Computed values

Task: estimate the harmonic transition-state theory on RPBE//rev-vdW-DF2 result for the reaction AlH3(N(CH3)3)* → AlH2(N(CH3)3)* + H* on Mo(110) precovered with 5.3 I per nm² (1.12 nm² cell) (remark: may be too fast, as any rise to the separated fragments isn't counted).
Answer: log10 of the unblocked reaction probability per gas-surface encounter at 300 °C (no blocking by the layer) 0.0

Task: estimate the rev-vdW-DF2//r²SCAN+rVV10 result for the reaction O-H* + GaMe2(OiPr) → O-GaMe(OiPr)* + CH4 (first ligand exchange) on hydroxylated β-Ga<sub>2</sub>O<sub>3</sub>(010) surface (5.8 terminal OH nm⁻², 5.8 bridging OH nm⁻²) (1.37 nm² supercell) (remark: not checked against measurements; a surface atom is also pulled from its site; other bonds change too).
Answer: reaction energy with both reactants and products at infinite separation -2.09 eV and energy needed to release the adsorbed product into the gas phase 0.11 eV

Task: estimate the PBEsol on HSE06 geometries result for Mn on Si's site in zinc-blende SiGe (F-43m) (an ordered alloy, charge 0, spin 3/2, about C3v symmetry, nucleus: Ge with 3 Si at 2.38 Å and 1 Mn at 2.45 Å, 2.45 Å from the atom with the most spin) (remark: may be spin-contaminated; sensitive to the k-mesh; rough, as it's sensitive to the k-mesh; the isotropic part lacks core polarization).
Answer: isotropic ⁷³Ge hyperfine constant 4.78 MHz and anisotropic ⁷³Ge hyperfine coupling constant b (A∥ = a + 2b) -0.65 MHz

Q: What does r2SCAN give for S at the Mo(110)/N-terminated wurtzite AlN(000-1) coincidence interface (1 solute per 0.84 nm², 6:5 surface unit cell match, twist angle 19.5°, AlN strain 1.4% and -0.6%) (remark: this method missed its lab check; an idealized interface, with no sites tried inside the AlN; includes a transfer of charge that parted faces wouldn't have)?
A: The change in ideal work of separation per segregant atom, Rice-Wang thermodynamic model, segregant on the AlN fracture surface (negative if embrittling) is -0.27 eV and the segregation-induced change in W<sub>sep</sub> per unit area (solute staying on the AlN fracture surface) is -0.05 J m⁻².